First-principles data

Calculations on the (010) NaPSe₃ surface (space group No. 12) (7.7 Å thick film) with TASK yield an ionization energy of 4.66 eV.
With HISS, we obtain for a sheet of NaH₃O₂ (space group No. 61) (1L) an ionization energy of 7.48 eV.
With GAM, we obtain for the (11-20) RaPbTeO₆ surface (space group No. 149) (8.3 Å thick film) an ionization energy of 6.63 eV.
With rVV10, we obtain for a sheet of In₂Te₅ (space group No. 12) (2-layer) an ionization energy of 5.06 eV.
Calculations on the (010) surface of NaO (space group Immm) (4.8 Å film) with r²SCAN yield an ionization energy of 3.83 eV.
Calculations on the (10-10) AlGeO₃ surface (space group No. 162) (12.6 Å thick film) with vdW-DF yield an ionization energy of 6.71 eV.
Calculations on the (11-20) surface of Cd2Zn3S2Se3 (space group R3m) (8.0 Å film) with r²SCAN yield an ionization energy of 6.07 eV.
With HSE06, we obtain for the (10-10) Cd₆S₂Se₃Te surface (space group No. 157) (12.9 Å thick film) an ionization energy of 6.26 eV.